{"compound": "tetragonal Ti2MoFe6", "space_group": "No. 141", "method": "r²SCAN", "atomic volume [Å³ per atom]": 13.1}